Computed values

r2SCAN+rVV10 predicts that the (010) surface of YScSe3 (space group Fddd) has an ionization potential of 5.35 eV. r2SCANh gives In12Ga11Ge2P23 (space group Pmm2) a theoretical VBM–CBM gap of 0.84 eV. DFT-r2SCAN predicts that the (021) surface of HfTi2O (space group Cmmm) has a vacuum work function of 3.79 eV. r2SCAN+U predicts that K2NiTeO6 (space group P-3m1) has a ρ_calc of 3.94 g/cc. DFT-r2SCAN predicts that SrCe2O4 (space group R-3m) has a V/N of 16.3 A^3/atom. the study of adsorption in BEEF-vdW (on RPBE's structures) predicts that the (111) surface of Li2NiGe (space group F-43m) (slab: large) has a BEEF-vdW ensemble uncertainty in the H adsorption energy of 0.08 eV, a BEEF-vdW ensemble uncertainty in the N adsorption energy of 0.21 eV and a BEEF-vdW error estimate for the adsorption energy of hydrogen relative to that of nitrogen of 0.17 eV. DFT-r2SCAN predicts that the (130) surface of LaV3O9 (space group C2221) has a surface energy of 0.52 J/m2. DFT-r2SCAN gives a (101)-oriented surface of V4Mo3Tc (space group Pmmm) a surface energy of 2.92 J/m2. r2SCAN+U predicts that CsRbNaFeF6 (space group F-43m) has a theoretical VBM–CBM gap of 3.97 eV. r2SCAN+rVV10 predicts that LiRuZnSb (space group F-43m) has a magnetic moment per atom of 0.00 Bohr magnetons per atom. DFT-r2SCAN predicts that Zr32O9N27 (space group R-3m) has a magnetic moment per atom of 0.00 Bohr magnetons per atom. DFT-r2SCAN gives monoclinic Pr2SiO4Te a B0 of 83 GPa.